Computed values

Calculations on the aqueous oxidation of the Si-Si bond of Si(SiH3)(NH2)(OH)-SiH3 (a cluster model of silicon with nitrogen) by peracetic acid (multistep oxidation in 1 M etchant with 3 extra explicit solvent waters) with ωB97M-V/SMD//B3LYP-D4 (remark: this method missed its lab check) yield an electronic energy of the pre-reaction complex with respect to the separated reactants of -40.3 kJ mol⁻¹, an electronic energy of the first transition state (Si-O bond formation) relative to the separated reactants of -22.9 kJ mol⁻¹, an electronic energy of INT (adduct) relative to infinitely separated reactants of -75.9 kJ mol⁻¹, an electronic energy of the second transition state relative to the separated reactants (2 Si-O bonds form, Si-Si breaks and O-O breaks) of -34.1 kJ/mol and a relative electronic energy of the product complex (separated reactants set to zero) of -628.2 kJ mol⁻¹. With HSE06-D3(BJ)//r²SCAN+rVV10, we obtain for the reaction C4H12NSi* + H2O → C4H13NOSi + H* at a full inhibitor layer of bis(dimethylamino)dimethylsilane (bound by SiMe2(NMe2)2 + H* → SiC4H12N* + C2H7N; 2.3 per nm²) on m-ZrO2(-111) hydroxylated with 4.5 bridging OH nm⁻² (1.33 nm² of surface per supercell) (remark: r2SCAN+rVV10 missed its lab check on layers' densities and losses; a higher saddle may lie on the way) a ΔE‡ (from the adsorbed state) of 1.47 eV and an ETS relative to the separated reactants of 0.52 eV. With harmonic transition-state theory on optB88-vdW//rev-vdW-DF2, we obtain for CH2C(C)N* → CH2CC* + N* on the Si-terminated (10-11) surface of hexagonal MoSi2 (remark: the same calculation in rev-vdW-DF2 missed its lab check on barriers) a base-10 logarithm of the forward reaction rate constant in s⁻¹ at 200 °C of -1.3, a base-10 logarithm of the forward reaction rate constant in s⁻¹ at 300 °C of 1.3, a base-10 logarithm of the forward reaction rate constant in s⁻¹ at 400 °C of 3.2 and a base-10 logarithm of the per-site reverse rate constant in s⁻¹ at 300 °C and unit coverages of 6.1. Calculations on Mg5Hg3 (P63/mcm, No. 193) (crystal structure from r2SCAN) with r²SCAN + Boltzmann transport with a constant relaxation time (remark: this method missed its lab check on Hall coefficients for a constant mean free path) yield an ordinary RH at 295 K (H ∥ a, low-field limit, negative if electron-like) of 4.43 ×10⁻¹⁰ m³/C, a 295 K low-field ordinary Hall coefficient (B along c, electrons negative, holes positive) of 4.72 ×10⁻¹⁰ m³/C and an ordinary Hall effect (OHE) coefficient averaged over orientations at 295 K (weak field, negative for electrons) of 4.53 ×10⁻¹⁰ m³/C. With DFT (LDA), we obtain for Pca2₁ Hf0.5Zr0.5O2 with 9.38% Ge on the cation sites (zero pressure, one Zr15Hf14Ge3O64 SQS) (remark: not checked against measurements) a lattice parameter a of 5.221 angstrom, a b of 4.961 angstrom and a c-axis lattice parameter of 5.003 angstrom. With hybrid DFT (HSE06), we obtain for N on S's site in free-standing monolayer SnS (puckered) (remark: not checked against measurements) a neutral-defect formation energy versus N2(g) and α-S of 2.94 eV. Calculations on gaseous WOF2 with ωB97M-V//PBE0-D3(BJ) yield a ground-state 2S+1 of 1. Calculations on the first-order saddle point along the gas-phase silylation pathway from RhH(CO)4 + SiH4 to Rh(SiH3)(CO)4 + H2 (along the singlet reaction coordinate) with ωB97X-D3(BJ) yield a Rh···H separation in the bond undergoing cleavage of 1.67 angstrom, a Mayer bond order of the scissile rhodium–hydrogen bond of 0.54, a H···Si separation in the bond undergoing cleavage of 1.65 angstrom, a Mayer bond order of the scissile hydrogen–silicon bond of 0.60, a Rh···Si separation in the nascent bond of 2.58 angstrom and a MBO of the forming Rh–Si bond of 0.53. Calculations on HfO2:Ca (Pca2₁, 3.12% cation-site substitution, 1.56% of O sites vacant for charge balance) ((001) film, +2% biaxial strain, Hf31CaO63 SQS cell, homogeneous polarization switching with polar and spacer layers interchanged) with DFT-PBEsol (remark: the same calculation in r2SCAN+rVV10 missed its lab check; real films switch at far lower fields) yield an intrinsic Ec from the steepest slope of the path (forward) of 24.4 MV/cm and an intrinsic switching field from the maximum slope of the energy path, backward of 16.4 MV/cm. With rev-vdW-DF2, we obtain for CH3 on CH2CHCH2/Rh(111) at a precoverage of 3.0 CH2CHCH2/nm² (slab area 1.01 × 10⁻¹⁴ cm² per cell) a smallest bond length between C of the adsorbate and Rh of the surface of 2.09 angstrom and an intra-adsorbate C–H bond length of 1.10 angstrom. With HSE06 on r²SCAN geometries, we obtain for an O atom (bonded to 4 In; 3.08 Å from the defect) at an O vacancy (charge 0; the missing O was bonded to 3 In; nearest metals In at 1.7 Å, In at 2.0 Å, In at 2.6 Å, In at 3.8 Å and In at 3.8 Å) in amorphous In2O3 (remark: such values missed their lab check; a learned potential made the glass; it may ionize in a larger cell) a ¹⁷O quadrupole coupling C_Q (eQV_zz/h) of -1.90 MHz. With r²SCAN+rVV10, we obtain for the reaction Al* + 3 F* + 3 Hhfac(g) → Al vacancy + Al(hfac)3(g) + 3 HF(g) at a top Al atom (originally bonded to 3 O and 3 F) on fluorinated α-Al2O3(0001) with 15.3 F/nm² (periodic surface cell, 1.37 nm² in area) (remark: this method missed its lab check on which materials etch) an overall energy of reaction per atom etched of 3.31 eV. With r²SCAN-D4//ωB97X-D3(BJ), we obtain for the gas-phase dissociative electron attachment e⁻ + AuMe2 → AuMe⁻ + CH3 (remark: not checked against measurements) a 0 K thermochemical threshold energy of 0.48 eV. With LAK on r²SCAN geometries, we obtain for interstitial H (charge 0; as H on metal; nearest metals Zn at 1.7 Å, In at 2.1 Å, In at 2.4 Å, In at 3.0 Å and In at 3.3 Å) in indium zinc oxide (amorphous, 1 In per 1 Zn) (remark: not checked against measurements; a learned potential made the glass; the structure isn't a minimum in HSE06; this form is never the stable one in HSE06) an overall ESR hyperfine broadening from In, Ga and H nuclei (standard deviation σ) of 18.6 mT, an RMS field spread σB of the whole In, Ga and H EPR hyperfine pattern about its center of gravity (largest single-nucleus contribution excluded) of 14.7 mT and a spin PR (fraction of the ~160-atom supercell) of 0.051. Calculations on the reaction La* + B(CH3)3(g) → [1 B in La's place]* + La(CH3)3(g) at a top La atom (originally bonded to 6 O) on unfunctionalized hexagonal La2O3(0001) (periodic surface cell, 1.20 nm² in area) with rev-vdW-DF2//r²SCAN+rVV10 (remark: not checked against measurements) yield an energy change of the conversion reaction of 5.45 eV. Calculations on gaseous Si(vinyl)3⁻ (singlet, anion of: trivinylsilicon) with ωB97X-D3(BJ) yield a Si Hirshfeld charge of -0.07 e, a least positive Hirshfeld charge on one vinyl ligand of -0.33 e and a most positive Hirshfeld charge on one vinyl ligand of -0.28 e. Calculations on the gas-phase reaction HfCp2Cl2 + HOSiH2OSiH2OH → Hf(OSiH2OSiH2OH)Cp2Cl + HCl (second reactant: a molecular model of a pair of neighbouring silanols; surface modeled: silica) with r²SCAN-D4//ωB97X-D3(BJ) (remark: not checked against measurements) yield an enthalpy change from reactants to products at 298 K of -13.4 kJ mol⁻¹. Calculations on a Ga atom (bonded to 5 O; 3.86 Å from the defect) at an O vacancy (charge 0; the missing O was bonded to 3 Ga; nearest metals Ga at 1.6 Å, Ga at 1.6 Å, Ga at 3.0 Å, Ga at 3.1 Å and Ga at 3.8 Å) in amorphous Ga2O3 with DFT (r2SCAN) (remark: such values missed their lab check; a learned potential made the glass) yield a ⁷¹Ga QCC (C_Q) of 10.2 MHz and a ηQ of 0.61. With HSE06 (partly with r²SCAN force constants) + T-matrix and Boltzmann transport, we obtain for an Au atom occupying a Mg lattice site (AuMg) in magnesia (-1 charge state, 1 × 10²⁰ defects per cm³, excluding phonon scattering by free carriers) (remark: the same calculation in r2SCAN missed its lab check on dopants that give free carriers; the defect's scattering is probably a little low; may not be converged in the phonon mesh) a κL (300 K, defect IFC perturbation only) of 41.3 W m⁻¹ K⁻¹. With hybrid DFT (HSE06), we obtain for a substitutional Mn dopant (MnSi) in silicon (charge 0, spin 3/2, about C3v symmetry, nucleus: Si with 3 Si at 2.33 to 2.36 Å and 1 Mn at 2.48 Å, 2.48 Å from the atom with the most spin, mean of 3 alike) (remark: may be spin-contaminated; the isotropic part lacks core polarization) a ²⁹Si principal hyperfine coupling constant (smallest in magnitude) of 36.4 MHz, an intermediate-magnitude principal value of the ²⁹Si hyperfine tensor of 36.7 MHz and a ²⁹Si HF tensor principal value Aii (largest in magnitude) of 66.0 MHz. With HSE06 on r²SCAN+rVV10 geometries, we obtain for a free-standing (010) film of 6 cation layers cut from polar orthorhombic (Pca21) HfO2 (polar axis c, with 2 HCl taken up on each face per 26 Å² cell) (remark: not checked against measurements; sensitive to the arrangement of H) a vacuum-level difference ΔE_vac between the two sides (absolute value) of 0.00 eV and a change in ionization potential relative to the bare film (from the bulk VBM, averaged over both surfaces) of 0.95 eV. Calculations on the entrance-channel complex of the gas-phase MoOCl3 + CH3 → MoOCl2 + CH3Cl abstraction (triplet electronic state) with PW6B95-D3(BJ)//ωB97X-D3(BJ) (remark: not checked against measurements) yield a relative enthalpy ΔH at 298 K (isolated reactants taken as zero) of -40.0 kJ mol⁻¹. With ωB97M-V//ωB97X-D3(BJ), we obtain for gas-phase bond cleavage in GeCl3(NCO)⁻ yielding GeCl2(NCO) + Cl⁻ (remark: not checked against measurements) an E_diss at 0 K of 2.20 eV. With r²SCAN ΔSCF, we obtain for a Zn atom (neighbours O at 1.91, 1.97 and 2.08 Å; H at 1.61 Å; nearest metal Zn at 3.03 Å; 1.61 Å from the defect) at an O vacancy holding one H (charge -1; as H on metal; the missing O was bonded to 2 In and 1 Zn; nearest metals Zn at 1.8 Å, In at 2.1 Å, In at 2.3 Å, In at 3.3 Å and In at 3.4 Å) in amorphous In-Ga-Zn oxide (In:Ga:Zn = 2:1:3) (remark: not checked against measurements; a learned potential made the glass; metals trap two of the electrons, and in HSE06 such forms are almost never as stable as charge +1; includes a lasting rearrangement of the glass; without the cell's charged background, about 0.2 eV higher per unit of positive charge) a Zn 2p core-level shift (CLS) from the mean Zn binding energy in the pristine film of 0.41 eV. With LAK ΔSCF on r²SCAN geometries, we obtain for an O atom (of a hydroxyl; neighbours Zn at 1.94 Å (which has 4 O), In at 2.23 Å (6 O), Ga at 2.33 Å (5 O); H at 0.980 Å; 0.98 Å from the defect) at interstitial H (charge -1; as a hydroxyl; nearest metals Zn at 2.5 Å, Ga at 2.9 Å, In at 2.9 Å, Ga at 2.9 Å and In at 3.0 Å) in amorphous In-Ga-Zn oxide (In:Ga:Zn = 3:1:2) (remark: a learned potential made the glass; it may ionize in a larger cell; metals trap two of the electrons, and in HSE06 such forms are almost never as stable as charge +1; without the cell's charged background, about 0.2 eV higher per unit of positive charge) an O 1s core-level shift (CLS) from the mean O binding energy in the pristine film of 1.73 eV. With HISS, we obtain for ordinary Zn–O bond in the vicinity of the interface of amorphous Al2O3 on amorphous InGa3Zn2O8 (1.6 Å into the amorphous InGa3Zn2O8 from interface 1, total charge 0, reaction: Zn-O + H2 → Zn-H + H-O) (remark: one path at one site in one model; not checked against measurements) an Ea (forward) of 0.49 eV, a reverse barrier of 0.33 eV and an energy difference between final and initial states, E_f − Ei of 0.16 eV. With HSE06-D3(BJ)//r²SCAN+rVV10, we obtain for the reaction O-H* + (O)2SiH(NMe2)* → (O)3SiH* + HNMe2 (later ligand exchange; following O-H* + SiH(NMe2)3 → O-SiH(NMe2)2* + HNMe2 and then O-H* + O-SiH(NMe2)2* → (O)2SiH(NMe2)* + HNMe2; the grafted Si is bonded to two O of the surface) on amorphous SiO2 with 4.1 OH per nm² (1.45 nm² cell) (remark: not checked against measurements; may be largely strain; one patch of a glass that a learned potential made) a net reaction energy to the desorbed, separated products of 1.83 eV, a ΔE_rxn (adsorbed products, before desorption) of 0.27 eV and a desorption energy of the gaseous product of 1.56 eV. With PBEsol on r²SCAN geometries, we obtain for Zn dissolved interstitially in amorphous silicon nitride SiN:H with 20% H (total charge 0, sample mean over the set of cells) (remark: not checked against measurements; the glass is a bond-switching model; a lower path may be missing; the guest binds to a flaw of the glass in some cells) a ΔE‡ for 10 Å migration from the lowest-energy site of 2.06 eV. With DFT (r2SCAN), we obtain for a Ga atom (bonded to 5 O at 1.84 to 2.24 Å) in non-crystalline In–Ga–Zn oxide with [In]:[Ga]:[Zn] = 4:1:1 (defect-free quenched configuration #2) (remark: such values missed their lab check; a learned potential made the glass) a ⁷¹Ga QCC (C_Q) of 16.7 MHz and a ηQ of 0.50. With harmonic transition-state theory on r²SCAN+rVV10//rev-vdW-DF2, we obtain for the decomposition of surface-bound CH2CHCH2O to surface-bound CH2CHCHO and hydrogen adatom on Ru(0001) (remark: the same calculation in rev-vdW-DF2 missed its lab check on barriers) a base-10 logarithm of the forward reaction rate constant in s⁻¹ at 200 °C of 9.4, a base-10 logarithm of the forward reaction rate constant in s⁻¹ at 300 °C of 10.1, a base-10 logarithm of the forward reaction rate constant in s⁻¹ at 400 °C of 10.6 and a base-10 logarithm of the per-site reverse rate constant in s⁻¹ at 300 °C and unit coverages of 4.1. With scalar-relativistic Hartree-Fock, we obtain for a free pair of neutral zinc and iridium atoms (lowest electronic state found, relative to the separated-atom limit) (remark: not checked against measurements) an interatomic potential energy U(r) at r = 0.35 Å of 8044.7 eV, an interatomic potential energy U(r) at r = 0.4 Å of 5458.6 eV, an interatomic potential energy U(r) at r = 0.45 Å of 3837.8 eV, an interatomic potential energy U(r) at r = 0.5 Å of 2761.1 eV, an interatomic potential energy U(r) at r = 0.6 Å of 1453.2 eV and an interatomic potential energy U(r) at r = 0.7 Å of 790.9 eV. Calculations on lanthanum-doped Al0.75Sc0.25N, hexagonal BN-like polymorph with planarity enforced, 8.33% cation-site doping (epitaxially strained to the (0001) plane of the wurtzite phase at +2% biaxial strain, single Al32Sc12La4N48 SQS) with r²SCAN+rVV10 (remark: not checked against measurements) yield a relative energy (wurtzite film = 0) of 226.4 meV per formula unit.